Calculations on MgNi2P2 (I4/mmm) with r2SCAN yield a ρ of 5.16 g/cm³, a ΔE vs. competing phases of 21 meV per atom, a cohesion energy of 4.15 eV atom⁻¹ and a N(EF) of 0.41 per eV per atom.
With r²SCAN+rVV10, we obtain for Y8Ru4N3 (P4mm) a ρ of 6.75 g/cm³, a ΔE vs. competing phases of 143 meV per atom, a cohesion energy of 5.92 eV atom⁻¹ and a N(EF) of 0.44 per eV per atom.